Compound & System & Functional & Remark & Result \\
\hline
InP & interstitial P (P$_{i}$), charge 0, spin 1/2, about Cs symmetry, nucleus: P with 4 In at 2.52 to 2.56 Å, 4.16 Å from the atom with the most spin, mean of 2 alike & PBEsol on HSE06 geometries & the isotropic part lacks core polarization; in a test radical the isotropic part was over 25% off the all-electron value & isotropic ³¹P hyperfine coupling constant 30.7 MHz; b(³¹P) (A∥ = a + 2b) 3.96 MHz \\
the reaction Mo((CH3)3CN)2(N(CH3)2)2* → Mo((CH3)3CN)2(CH3NCH2)(N(CH3)2)* + H* on Si-terminated hexagonal MoSi2(10-11) & - & harmonic transition-state theory on r²SCAN+rVV10//rev-vdW-DF2 & the same calculation in rev-vdW-DF2 missed its lab check on barriers; further bonds break past the saddle & log10 of the forward rate coefficient in s⁻¹ at 200 °C 2.2; log10 of the forward rate coefficient in s⁻¹ at 300 °C 4.2; log10 of the forward rate coefficient in s⁻¹ at 400 °C 5.5; log10 of the reverse rate coefficient in s⁻¹ per surface site at 300 °C, for unit coverages of the reacting species -2.7; log10 γ at 300 °C, γ = reaction probability per gas-surface collision 0.0 \\
amorphous indium zinc oxide with an atomic In:Zn ratio of 1:2 & O atom (neighbours In at 2.06 Å (which has 3 O), In at 2.19 Å (6 O), In at 2.20 Å (6 O); 1.71 Å from the defect) at an O vacancy holding two H (charge 0; as two H on metals; the missing O was bonded to 4 In; nearest metals In at 2.3 Å, In at 2.6 Å, In at 2.6 Å, In at 2.8 Å and Zn at 3.0 Å) & r²SCAN ΔSCF & not checked against measurements; a learned potential made the glass & O 1s binding energy relative to the average for oxygen in the defect-free film -0.50 eV \\
amorphous InGaZnO4 (cooled at 270 K/ps) & H atom (neighbours Zn at 1.69 Å (which has 4 O), In at 1.94 Å (5 O); nearest O at 2.39 and 2.48 Å) at an O vacancy holding one H (charge 0; as H on metal; the missing O was bonded to 1 In, 1 Ga and 1 Zn; nearest metals Zn at 1.7 Å, In at 2.1 Å, Ga at 2.5 Å, Zn at 3.2 Å and Zn at 3.5 Å) & r²SCAN & not checked against measurements; a learned potential made the glass; this form is never the stable one in HSE06 & isotropic part of the ¹H hyperfine tensor 10.5 MHz; principal ¹H hyperfine coupling constant of least magnitude 9.6 MHz; A$_{mid}$(¹H) (hyperfine principal value of intermediate magnitude) 9.7 MHz; ¹H HFCC (largest-magnitude principal component) 12.2 MHz \\